formula	system	method	remark	result
fluorinated (-111) face of monoclinic-phase HfO2 carrying 18.3 fluorine atoms per square nanometer	surface Hf atom (bonded to 4 F and 4 O; 2.2 Å below the adsorbate-free surface's top heavy atom) beside reacted AlHMe2 (split into CH3Al (on F) and CH4 (with no bond to the surface)), coverage 0.76 per nm²	r²SCAN ΔSCF on r²SCAN+rVV10 geometries	its lab check passed, but had no case like this; the surface is metastable, as it has a lower form; other products may be lower; less sure for a transition metal in a compound	initial-state contribution to the Hf 4f7/2 core-level shift relative to the substrate peak 0.81 eV
bare AlN (10-10) substrate	Hf atom (in C9H17HfN2; bonded to 2 N and 5 C, and to 2 N of the surface) of reacted HfCp(NMe2)3 (split into C9H17HfN2 (on Al and N) and C2H6N (on Al)), coverage 0.59 per nm²	r²SCAN ΔSCF on r²SCAN+rVV10 geometries	not checked against measurements; other products may be lower; less sure for a transition metal in a compound	initial-state part of the Hf 4f7/2 shift (relative to Hf bonded to 3 N and 5 C in gaseous HfCp(NMe2)3) 2.36 eV